Calculated properties

At the MACE-MPA-0 (machine-learned potential) level, Ge1 Si1 in Ama2 (+1% uniaxial deformation along [010]) shows an E(ε) − E(0) of 0.568 meV per atom and a tension-positive uniaxial stress of 0.846 GPa. According to DFT-PBEsol, Al1 K1 O4 Sn1 in P31c (remark: doubtful) has a hole effective mass mh* harmonically averaged over directions of 2.894 m₀. At the DFT-r2SCAN level, CaIn2Sn in P4/mmm (on the lattice of CaSnPb2) (remark: doubtful) shows an average Fermi velocity of 7.221 10⁵ m/s. According to PET-OMat-S (machine-learned potential), InGa4N2Sb3 in R3m has a ΔEf of 0.1 eV atom⁻¹.